Relaxed structures from a DFT study of these cases:
- an O vacancy with added 2 H near the interface of SiO2 on Si(001) (model 2)
- an O vacancy near the interface of SiO2 on Si(001) (model 2)

They can include metastable forms and reference structures, such as a clean host or a free molecule. Learned potentials proposed many of the starting structures, and made any amorphous part.

A periodic cell (H8O83Si167, charge +2), relaxed in r2SCAN:
258
Lattice="12.1738 0 0 0 12.1738 0 0.0833 -0.0539 29.9199" pbc="T T T"
H 12.125 8.177 0.063
Si 9.066 6.952 0.229
Si 7.007 10.747 0.523
Si 4.09 5.249 0.663
O 7.85 7.932 0.694
Si 0.928 0.405 0.807
O 8.602 5.575 0.945
H 3.51 1.226 1.135
Si 10.057 3.003 1.085
O 3.857 6.799 1.072
Si 11.163 7.752 1.094
Si 4.897 1.756 1.212
Si 0.019 4.093 1.204
O 2.029 11.416 1.155
Si 10.898 11.637 1.249
Si 7.302 8.857 1.938
O 2.968 9.092 1.913
Si 6.139 0.049 2.2
Si 8.729 4.58 2.235
Si 1.127 2.33 2.287
Si 4.729 3.754 2.361
Si 3.534 7.645 2.421
Si 9.91 1.137 2.478
Si 12.051 6.057 2.458
Si 10.98 9.648 2.462
Si 2.501 10.562 2.46
Si 6.729 4.261 3.528
Si 5.587 7.994 3.521
Si 7.919 0.653 3.632
Si 9.018 9.187 3.631
Si 4.354 11.494 3.615
Si 2.953 2.994 3.669
Si 1.782 6.655 3.712
Si 10.272 5.446 3.823
Si 0.613 10.218 3.837
Si 11.64 1.809 3.864
Si 6.13 6.114 4.891
Si 3.676 1.155 4.973
Si 7.302 2.467 4.986
Si 2.398 4.818 5.047
Si 9.634 7.338 5.034
Si 4.931 9.706 5.013
Si 8.481 10.989 5.021
Si 0.036 12.099 5.13
Si 10.976 3.645 5.158
Si 1.22 8.415 5.161
Si 5.484 1.822 6.346
Si 4.288 5.469 6.303
Si 1.891 0.562 6.41
Si 9.105 3.028 6.416
Si 7.847 6.697 6.405
Si 11.486 7.88 6.43
Si 3.092 9.087 6.404
Si 6.696 10.357 6.411
Si 10.327 11.537 6.41
Si 0.617 4.263 6.482
Si 6.087 0.004 7.743
Si 4.887 3.651 7.708
Si 3.68 7.255 7.737
Si 9.735 1.191 7.76
Si 1.257 2.39 7.766
Si 8.507 4.867 7.754
Si 12.152 6.082 7.807
Si 7.275 8.521 7.764
Si 10.936 9.715 7.779
Si 2.475 10.907 7.77
Si 7.918 0.582 9.107
Si 11.586 1.779 9.105
Si 3.072 3.037 9.105
Si 6.685 4.249 9.114
Si 10.314 5.462 9.143
Si 1.828 6.715 9.113
Si 5.45 7.913 9.127
Si 9.1 9.116 9.124
Si 0.621 10.329 9.11
Si 4.284 11.57 9.119
Si 10.957 3.6 10.446
Si 2.45 4.87 10.44
Si 3.668 1.201 10.484
Si 7.293 2.393 10.451
Si 6.108 6.097 10.462
Si 9.733 7.307 10.483
Si 1.228 8.525 10.502
Si 4.863 9.741 10.491
Si 8.53 10.939 10.483
Si 12.197 12.129 10.496
Si 9.119 2.966 11.795
Si 0.604 4.256 11.772
Si 4.267 5.491 11.799
Si 7.903 6.733 11.845
Si 11.544 7.945 11.842
Si 6.696 10.361 11.826
Si 1.86 0.569 11.86
Si 5.489 1.794 11.854
Si 3.032 9.189 11.868
Si 10.373 11.502 11.852
Si 1.258 2.444 13.118
Si 4.913 3.669 13.146
Si 8.512 4.825 13.075
Si 12.132 6.071 13.113
Si 3.699 7.328 13.141
Si 9.725 1.136 13.179
Si 7.364 8.597 13.215
Si 6.045 12.12 13.234
Si 10.987 9.722 13.309
Si 2.429 10.948 13.34
Si 11.603 1.804 14.427
Si 10.276 5.438 14.444
Si 1.791 6.749 14.374
Si 3.086 3.049 14.478
Si 6.733 4.273 14.512
Si 5.518 7.974 14.505
Si 7.888 0.507 14.56
Si 9.152 9.173 14.695
Si 4.287 11.499 14.717
Si 0.598 10.355 14.754
Si 10.98 3.61 15.747
Si 2.568 4.992 15.676
Si 7.41 2.428 15.794
Si 6.371 6.209 15.802
Si 3.7 1.281 15.906
Si 9.42 7.117 15.861
Si 12.15 0.152 15.994
Si 1.166 8.359 15.966
Si 4.874 9.587 16.109
Si 8.511 10.994 16.142
O 7.883 6.656 16.41
Si 0.619 4.466 16.938
Si 4.231 6.054 17.013
Si 9.334 2.624 17.143
Si 11.503 7.283 17.124
Si 10.112 0.297 17.247
Si 5.585 1.984 17.168
Si 1.831 0.903 17.27
Si 3.221 8.243 17.285
Si 6.776 9.97 17.518
O 12.148 5.845 17.576
O 5.354 3.363 17.991
H 2.212 11.963 18.175
O 6.003 0.863 18.252
Si 1.52 2.951 18.456
O 9.019 3.435 18.549
O 11.351 8.087 18.512
Si 4.306 4.399 18.665
O 3.006 8.531 18.884
O 2.939 3.592 18.989
Si 6.067 11.611 19.005
O 9.933 10.181 19.155
Si 7.297 8.4 19.331
O 8.851 7.864 19.393
Si 10.531 11.666 19.402
O 6.268 7.132 19.45
Si 10.261 8.657 19.541
H 0.649 2.741 19.617
O 4.604 11.303 19.626
O 12.111 11.679 19.804
O 4.933 4.925 20.053
Si 8.943 3.244 20.166
O 7.15 11.715 20.207
O 7.97 1.997 20.49
Si 2.949 8.309 20.498
H 7.066 9.218 20.541
O 10.459 2.925 20.631
Si 5.413 6.361 20.619
O 2.397 -0.002 20.731
O 9.719 0.084 20.679
O 1.451 7.884 20.924
Si 8.175 0.485 21.017
O 8.33 4.508 20.979
O 4.088 7.239 20.957
O 10.99 8.662 20.967
Si 3.704 11.236 20.967
Si 0.821 -0.025 21.099
O 3.262 9.71 21.222
O 0.347 1.444 21.542
Si 12.212 7.908 21.723
O 11.711 6.378 21.838
Si 11.338 2.475 21.928
O 6.364 6.012 21.888
O 4.585 11.704 22.226
Si 7.387 4.804 22.284
O 0.648 11.089 22.284
H 7.953 0.356 22.457
O 12.044 3.812 22.481
O 6.61 3.44 22.71
H 10.467 1.846 22.917
Si 11.952 5.317 23.022
O 0.157 8.692 23.145
Si 12.233 10.268 23.529
O 8.27 5.241 23.574
O 5.004 1.588 23.713
O 1.166 5.755 23.701
Si 4.618 0.028 23.761
O 10.714 10.789 23.769
Si 6.143 2.664 24.057
O 10.802 5.47 24.135
O 3.156 11.958 24.412
O 5.713 11.417 24.638
Si 9.418 4.87 24.662
O 7.377 1.887 24.78
O 9.579 3.26 24.809
O 0.963 10.551 24.849
O 8.216 10.693 24.768
O 3.267 5.231 24.997
O 5.657 6.36 24.963
O 6.35 8.896 24.96
Si 9.741 11.142 25.013
O 5.516 3.753 25.064
O 9.696 0.587 25.233
Si 1.68 5.396 25.175
Si 6.743 10.414 25.346
Si 8.855 1.961 25.444
Si 4.773 5.107 25.485
Si 2.391 11.013 25.47
O 1.008 3.97 25.602
O 3.301 9.729 25.85
Si 6.043 7.625 25.892
O 9.148 5.537 26.104
O 1.296 6.613 26.183
O 10.316 10.218 26.209
O 2.919 2.422 26.59
O 0.451 1.555 26.816
Si 1.389 2.903 26.766
O 7.331 7.297 26.814
O 4.809 7.911 26.893
O 2.156 11.761 26.883
O 8.727 2.233 27.033
O 6.685 10.554 26.982
O 4.74 5.157 27.106
H 3.643 2.686 27.168
Si 8.245 6.072 27.32
Si 3.703 9.014 27.253
O 12 8.496 27.473
Si 11.129 9.879 27.55
Si 1.083 7.436 27.561
Si 0.905 0.229 27.664
O 7.309 4.834 27.809
O 2.4 8.323 27.913
O 12.014 11.204 27.866
O 5.44 2.924 28.085
O 1.134 3.693 28.142
Si 5.77 4.519 28.156
O 5.49 0.298 28.264
O 4.406 10.059 28.294
Si 5.815 10.872 28.332
O 9.279 0.151 28.496
Si 8.858 1.717 28.537
O 9.154 6.618 28.55
O 0.91 6.29 28.721
O 10.001 9.781 28.745
Si 5.857 1.675 29.036
O 1.272 0.742 29.167
O 7.449 1.801 29.323
Si 1.297 4.799 29.278
O 9.867 2.64 29.404
O 5.472 5.13 29.616
Si 9.385 11.081 29.561
O 2.859 4.729 29.764

A periodic cell (H8O83Si167), relaxed in r2SCAN:
258
Lattice="12.1738 0 0 0 12.1738 0 0.0833 -0.0539 29.9199" pbc="T T T"
H 12.107 8.18 0.058
Si 9.062 6.965 0.246
Si 7.018 10.752 0.547
Si 4.083 5.25 0.677
O 7.84 7.946 0.683
Si 0.929 0.412 0.819
O 8.591 5.59 0.957
H 3.512 1.23 1.134
Si 10.05 3.014 1.098
O 3.841 6.801 1.062
Si 11.161 7.763 1.108
O 2.038 11.425 1.146
Si 4.896 1.761 1.231
Si 0.012 4.103 1.225
Si 10.904 11.645 1.258
O 2.977 9.102 1.89
Si 7.304 8.855 1.958
Si 6.139 0.058 2.218
Si 8.725 4.59 2.247
Si 1.126 2.338 2.298
Si 4.724 3.761 2.377
Si 3.529 7.652 2.42
Si 9.914 1.151 2.482
Si 12.049 6.07 2.473
Si 10.989 9.663 2.474
Si 2.506 10.567 2.458
Si 6.728 4.27 3.54
Si 5.578 7.999 3.51
Si 7.924 0.661 3.638
Si 9.027 9.191 3.628
Si 4.348 11.495 3.618
Si 2.948 3.002 3.684
Si 1.79 6.674 3.711
Si 10.269 5.456 3.83
Si 0.632 10.225 3.834
Si 11.641 1.811 3.875
Si 6.123 6.124 4.898
Si 3.672 1.161 4.978
Si 7.303 2.474 4.993
Si 9.633 7.349 5.047
Si 4.933 9.712 5.018
Si 8.488 10.995 5.022
Si 2.386 4.835 5.054
Si 0.045 12.107 5.131
Si 10.969 3.651 5.161
Si 1.217 8.429 5.17
Si 4.288 5.473 6.308
Si 1.892 0.558 6.419
Si 5.483 1.823 6.351
Si 9.108 3.029 6.426
Si 7.852 6.699 6.404
Si 11.498 7.883 6.432
Si 3.1 9.088 6.404
Si 6.701 10.355 6.405
Si 10.333 11.537 6.404
Si 0.614 4.264 6.488
Si 6.093 0.005 7.739
Si 4.88 3.653 7.715
Si 3.678 7.264 7.743
Si 9.737 1.189 7.762
Si 1.25 2.393 7.771
Si 8.498 4.868 7.762
Si 12.139 6.084 7.815
Si 7.277 8.525 7.766
Si 10.937 9.723 7.778
Si 2.483 10.914 7.773
Si 7.921 0.575 9.108
Si 11.585 1.77 9.116
Si 3.068 3.029 9.114
Si 6.688 4.241 9.122
Si 1.832 6.705 9.116
Si 5.464 7.907 9.127
Si 9.11 9.109 9.12
Si 0.622 10.323 9.11
Si 4.292 11.562 9.12
Si 10.318 5.452 9.151
Si 3.669 1.194 10.489
Si 7.29 2.381 10.46
Si 10.946 3.591 10.459
Si 2.442 4.866 10.451
Si 6.102 6.091 10.471
Si 9.727 7.306 10.486
Si 1.228 8.524 10.5
Si 4.87 9.743 10.486
Si 8.531 10.934 10.482
Si 12.199 12.123 10.505
Si 9.12 2.949 11.805
Si 0.604 4.239 11.783
Si 4.275 5.474 11.807
Si 7.914 6.717 11.848
Si 11.549 7.924 11.845
Si 6.704 10.347 11.828
Si 1.862 0.553 11.87
Si 5.487 1.78 11.861
Si 3.045 9.171 11.861
Si 10.37 11.488 11.861
Si 1.253 2.43 13.131
Si 8.505 4.81 13.087
Si 12.129 6.058 13.124
Si 3.691 7.321 13.138
Si 9.719 1.122 13.194
Si 4.904 3.65 13.162
Si 7.358 8.586 13.216
Si 6.043 12.103 13.241
Si 10.986 9.704 13.312
Si 2.433 10.928 13.341
Si 11.601 1.782 14.438
Si 1.807 6.718 14.376
Si 3.088 3.029 14.488
Si 6.74 4.251 14.516
Si 10.278 5.412 14.456
Si 5.524 7.942 14.505
Si 7.88 0.487 14.57
Si 9.149 9.144 14.698
Si 4.283 11.475 14.725
Si 0.601 10.324 14.758
Si 2.541 4.963 15.695
Si 7.395 2.408 15.811
Si 10.975 3.585 15.767
Si 6.358 6.184 15.809
Si 3.693 1.259 15.919
Si 9.411 7.091 15.868
Si 12.149 0.127 15.998
Si 1.165 8.327 15.969
Si 4.868 9.554 16.108
Si 8.509 10.97 16.141
O 7.874 6.635 16.428
Si 0.613 4.443 16.96
Si 4.229 6.021 17.023
Si 9.327 2.599 17.144
Si 11.499 7.256 17.128
Si 10.106 0.275 17.244
Si 5.575 1.962 17.177
Si 1.826 0.876 17.279
Si 3.217 8.21 17.288
Si 6.771 9.946 17.516
O 12.131 5.821 17.608
O 5.336 3.328 18.027
H 2.193 11.932 18.186
O 6.001 0.842 18.267
Si 1.507 2.924 18.466
O 11.349 8.071 18.519
O 9.015 3.403 18.566
Si 4.287 4.378 18.677
O 3.001 8.514 18.895
O 2.921 3.574 19.019
Si 6.068 11.586 19.004
O 9.931 10.166 19.178
Si 7.291 8.383 19.325
O 8.847 7.848 19.411
Si 10.528 11.656 19.396
O 6.269 7.107 19.458
Si 10.259 8.638 19.544
H 0.654 2.688 19.638
O 4.606 11.28 19.641
O 12.107 11.669 19.818
O 4.92 4.902 20.073
Si 8.939 3.222 20.175
O 7.147 11.694 20.217
O 7.965 1.982 20.524
Si 2.949 8.293 20.501
H 7.052 9.191 20.544
Si 5.407 6.34 20.62
O 9.72 0.073 20.683
O 10.454 2.91 20.657
O 2.396 -0.017 20.753
O 1.453 7.864 20.945
Si 8.174 0.461 21.023
O 8.33 4.492 20.989
O 4.089 7.227 20.97
O 10.987 8.64 20.975
Si 3.703 11.216 20.974
Si 0.817 12.132 21.108
O 3.256 9.693 21.235
O 0.343 1.421 21.578
Si 12.208 7.891 21.73
Si 11.333 2.456 21.947
O 6.358 5.997 21.895
O 11.708 6.359 21.85
O 4.584 11.683 22.238
Si 7.384 4.793 22.288
O 0.645 11.065 22.29
H 7.957 0.319 22.464
O 12.04 3.793 22.506
O 6.611 3.428 22.722
H 10.463 1.832 22.939
Si 11.947 5.302 23.036
O 0.145 8.673 23.157
Si 12.229 10.251 23.537
O 8.265 5.235 23.58
O 5.003 1.575 23.72
O 1.16 5.749 23.714
Si 4.617 0.013 23.768
O 10.713 10.78 23.78
Si 6.138 2.654 24.066
O 10.796 5.461 24.148
O 3.153 11.95 24.419
Si 9.409 4.864 24.672
O 5.711 11.407 24.651
O 7.369 1.879 24.796
O 9.569 3.253 24.813
O 8.213 10.685 24.78
O 0.964 10.538 24.854
O 3.264 5.238 25.005
O 5.656 6.353 24.976
O 6.349 8.889 24.975
Si 9.738 11.135 25.024
O 5.503 3.745 25.064
O 9.691 0.58 25.238
Si 1.677 5.399 25.189
Si 6.741 10.407 25.365
Si 8.85 1.955 25.457
Si 4.769 5.101 25.497
Si 2.388 11.007 25.479
O 1.007 3.972 25.614
Si 6.04 7.618 25.907
O 3.301 9.727 25.862
O 9.137 5.531 26.113
O 1.294 6.619 26.191
O 10.316 10.211 26.217
O 2.924 2.451 26.599
O 0.456 1.556 26.818
Si 1.386 2.909 26.784
O 7.327 7.29 26.827
O 4.802 7.905 26.902
O 2.155 11.765 26.885
O 8.731 2.233 27.041
O 6.685 10.549 26.996
O 4.738 5.15 27.114
H 3.636 2.661 27.213
Si 8.242 6.065 27.339
Si 3.704 9.016 27.269
O 11.998 8.498 27.477
Si 1.081 7.437 27.576
Si 11.124 9.88 27.565
Si 0.905 0.232 27.675
O 7.301 4.826 27.814
O 2.397 8.328 27.921
O 12.015 11.205 27.861
O 5.432 2.917 28.094
O 1.117 3.696 28.154
Si 5.763 4.51 28.172
O 5.495 0.296 28.273
O 4.411 10.058 28.303
Si 5.826 10.869 28.363
O 9.279 0.157 28.501
Si 8.861 1.722 28.551
O 9.152 6.613 28.561
O 0.912 6.287 28.725
O 9.996 9.79 28.751
Si 5.854 1.671 29.057
O 1.273 0.748 29.17
O 7.447 1.811 29.325
Si 1.292 4.796 29.301
O 9.865 2.654 29.407
O 5.468 5.13 29.624
Si 9.385 11.092 29.583
O 2.863 4.721 29.755

A periodic cell (H8O83Si167), relaxed in r2SCAN:
258
Lattice="12.1738 0 0 0 12.1738 0 0.0833 -0.0539 29.9199" pbc="T T T"
H 12.093 8.181 0.059
Si 9.048 6.967 0.258
Si 7.02 10.762 0.555
Si 4.047 5.247 0.686
O 7.831 7.964 0.673
Si 0.921 0.423 0.834
O 8.562 5.61 0.993
H 3.517 1.227 1.131
Si 10.033 3.019 1.107
O 3.808 6.8 1.064
Si 11.15 7.765 1.112
O 2.03 11.433 1.148
Si 4.9 1.763 1.233
Si 12.167 4.103 1.233
Si 10.897 11.652 1.261
O 2.967 9.105 1.891
Si 7.298 8.86 1.958
Si 6.137 0.06 2.224
Si 1.116 2.344 2.308
Si 8.711 4.59 2.262
Si 4.713 3.761 2.379
Si 3.515 7.654 2.422
Si 9.905 1.153 2.488
Si 12.038 6.071 2.478
Si 10.981 9.667 2.473
Si 2.499 10.571 2.458
Si 6.716 4.264 3.547
Si 5.571 7.996 3.504
Si 7.919 0.658 3.644
Si 9.022 9.187 3.627
Si 4.343 11.494 3.617
Si 2.942 2.999 3.689
Si 1.781 6.672 3.714
Si 10.262 5.451 3.837
Si 0.626 10.224 3.832
Si 11.633 1.81 3.881
Si 6.115 6.122 4.896
Si 3.667 1.157 4.979
Si 7.295 2.47 4.997
Si 9.627 7.346 5.047
Si 4.927 9.708 5.014
Si 8.483 10.989 5.022
Si 2.38 4.832 5.055
Si 0.041 12.104 5.132
Si 10.963 3.648 5.168
Si 1.211 8.428 5.169
Si 4.282 5.468 6.307
Si 1.889 0.552 6.42
Si 5.478 1.816 6.353
Si 9.102 3.023 6.428
Si 7.845 6.692 6.4
Si 11.494 7.875 6.428
Si 3.096 9.083 6.399
Si 6.696 10.347 6.4
Si 10.33 11.529 6.402
Si 0.611 4.257 6.49
Si 6.091 -0.004 7.735
Si 4.876 3.647 7.714
Si 3.673 7.258 7.738
Si 9.736 1.18 7.758
Si 1.248 2.385 7.772
Si 8.492 4.862 7.76
Si 12.135 6.077 7.812
Si 7.272 8.518 7.759
Si 10.937 9.713 7.771
Si 2.482 10.906 7.77
Si 7.922 0.562 9.101
Si 11.583 1.758 9.114
Si 3.067 3.019 9.114
Si 6.683 4.236 9.12
Si 10.314 5.442 9.145
Si 1.829 6.697 9.109
Si 5.46 7.899 9.12
Si 9.111 9.094 9.105
Si 0.622 10.312 9.103
Si 4.294 11.548 9.116
Si 7.293 2.37 10.448
Si 2.442 4.859 10.445
Si 3.672 1.179 10.482
Si 10.944 3.581 10.453
Si 6.096 6.088 10.468
Si 9.723 7.295 10.477
Si 1.226 8.514 10.492
Si 4.873 9.73 10.483
Si 8.537 10.915 10.466
Si 12.197 12.109 10.498
Si 5.497 1.763 11.846
Si 9.118 2.938 11.798
Si 0.605 4.23 11.772
Si 4.27 5.471 11.804
Si 7.912 6.709 11.842
Si 11.546 7.912 11.831
Si 6.719 10.322 11.814
Si 1.865 0.531 11.859
Si 3.045 9.155 11.854
Si 10.367 11.467 11.851
Si 1.26 2.413 13.107
Si 4.914 3.638 13.136
Si 8.5 4.801 13.075
Si 12.129 6.052 13.11
Si 3.683 7.315 13.146
Si 9.714 1.102 13.177
Si 7.364 8.572 13.222
Si 6.068 12.081 13.214
Si 10.98 9.682 13.305
Si 2.431 10.905 13.335
Si 11.607 1.753 14.399
Si 10.277 5.41 14.434
Si 1.791 6.714 14.383
Si 3.103 3.006 14.452
Si 6.736 4.242 14.504
Si 5.527 7.928 14.508
Si 7.884 0.478 14.57
Si 9.154 9.132 14.713
Si 4.315 11.438 14.678
Si 0.593 10.288 14.751
Si 10.972 3.562 15.706
Si 2.554 4.938 15.655
Si 3.757 1.222 15.846
Si 7.399 2.408 15.803
Si 6.352 6.165 15.811
Si 9.409 7.067 15.876
Si 12.153 0.101 15.962
Si 1.133 8.303 16.006
Si 4.871 9.546 16.103
Si 8.524 10.974 16.153
O 7.871 6.611 16.428
Si 0.629 4.37 16.881
Si 4.208 6.003 17.009
Si 9.34 2.612 17.113
Si 10.124 0.308 17.239
Si 1.906 0.775 17.163
Si 5.579 1.966 17.169
Si 11.479 7.166 17.179
Si 3.212 8.199 17.28
Si 6.761 9.972 17.521
O 12.155 5.726 17.566
O 5.286 3.325 18.015
H 2.25 11.857 18.113
O 6 0.868 18.283
Si 1.546 2.794 18.304
O 9.04 3.435 18.525
Si 4.223 4.361 18.668
O 11.275 7.788 18.656
O 3.016 8.505 18.888
O 2.865 3.515 19
O 10.289 10.166 18.976
Si 6.071 11.612 19.019
H 0.607 2.299 19.32
O 6.308 7.08 19.436
Si 7.223 8.445 19.367
Si 10.645 11.697 19.373
O 8.81 8.083 19.571
Si 10.317 8.678 19.574
O 4.617 11.304 19.668
O 12.193 11.896 19.851
Si 9.05 3.239 20.137
O 4.838 4.924 20.058
O 7.16 11.723 20.22
O 8.142 1.958 20.498
O 10.591 2.967 20.541
Si 2.961 8.309 20.497
H 0.759 4.023 20.599
Si 5.415 6.338 20.596
H 6.802 9.219 20.559
O 9.748 12.084 20.673
O 2.462 0.106 20.812
O 1.479 7.823 20.943
Si 8.251 0.433 21.012
O 8.41 4.481 20.97
O 4.145 7.289 20.973
O 11.06 8.774 20.996
Si 3.707 11.251 20.998
Si 0.878 0.183 21.158
O 3.178 9.742 21.203
Si 12.008 3.138 21.308
O 0.465 1.675 21.625
O 6.385 5.953 21.845
Si 0.08 7.98 21.752
O 11.648 6.493 21.961
Si 7.438 4.777 22.252
O 4.607 11.622 22.281
O 0.637 11.319 22.354
H 8.024 0.328 22.455
O 6.674 3.407 22.684
O 11.708 3.904 22.701
O 0.286 8.828 23.125
Si 11.851 5.439 23.161
O 8.3 5.247 23.546
Si 0.092 10.388 23.536
O 5.065 1.563 23.687
O 1.135 5.784 23.742
Si 4.653 0.011 23.79
O 10.713 10.791 23.774
Si 6.184 2.658 24.037
O 10.762 5.658 24.32
O 3.19 12.004 24.458
Si 9.398 4.898 24.693
O 5.728 11.409 24.697
O 7.412 1.911 24.795
O 9.618 3.288 24.781
O 8.23 10.71 24.805
O 0.962 10.661 24.882
O 5.52 3.757 25.009
O 3.271 5.239 24.969
O 5.665 6.361 24.967
O 6.385 8.888 25.01
Si 9.757 11.163 25.024
O 9.729 0.611 25.21
Si 1.691 5.41 25.199
Si 8.902 1.991 25.436
Si 6.767 10.41 25.398
Si 4.777 5.1 25.467
Si 2.401 11.073 25.511
O 1.006 3.989 25.615
Si 6.024 7.616 25.923
O 3.273 9.761 25.879
O 9.024 5.488 26.139
O 1.333 6.626 26.215
O 10.34 10.25 26.222
O 2.919 2.504 26.591
O 0.45 1.568 26.827
Si 1.374 2.926 26.786
O 7.264 7.271 26.9
O 4.752 7.903 26.87
O 2.188 11.817 26.928
O 8.79 2.261 27.023
O 6.711 10.545 27.029
O 4.738 5.139 27.085
H 3.615 2.622 27.248
Si 3.685 9.029 27.273
Si 8.188 6.041 27.386
O 11.995 8.504 27.474
Si 1.08 7.447 27.591
Si 11.137 9.896 27.569
Si 0.91 0.255 27.696
O 7.272 4.794 27.88
O 2.384 8.351 27.948
O 12.043 11.207 27.881
O 5.376 2.906 28.1
O 1.084 3.708 28.154
Si 5.721 4.496 28.177
O 5.481 0.288 28.28
O 4.422 10.046 28.31
Si 5.83 10.865 28.38
O 9.281 0.171 28.495
Si 8.867 1.739 28.533
O 9.136 6.591 28.579
O 0.897 6.298 28.738
O 10.001 9.805 28.748
Si 5.843 1.668 29.053
O 1.259 0.782 29.191
O 7.438 1.828 29.278
Si 1.261 4.801 29.307
O 9.855 2.663 29.416
O 5.414 5.132 29.618
Si 9.386 11.106 29.577
O 2.827 4.711 29.771
